Calculated properties

Within HSE06, CuZn4Te4Br (Cm) is found to have a calculated E$_{gap}$ of 2.19 eV.
HgIF (I2$_{1}$2$_{1}$2$_{1}$) was studied in HSE06+D3, where its calculated E$_{gap}$ equals 2.75 eV.
Within HSE06, mercury diiodate (Hg(IO$_{3}$)$_{2}$) (P3) is found to have a calculated E$_{gap}$ of 4.21 eV.
monoclinic InGaO3 (C2/m) was studied in HSE06, where its calculated E$_{gap}$ equals 3.45 eV. Measurements on it find a band gap of 3.3 eV (β-Ga2O3 type, approximate).
Within HSE06, CaAlSiH (P3m1) is found to have a calculated E$_{gap}$ of 0.88 eV.
Within HSE06, CaC2O2N2 (R32) is found to have a calculated E$_{gap}$ of 5.43 eV.
Within r²SCAN, RaNbO3 (Pm-3m) is found to have a calculated E$_{gap}$ of 0.00 eV.
Within r²SCAN, PuIr$_{2}$B$_{2}$C (I4/mmm) is found to have a calculated E$_{gap}$ of 0.00 eV.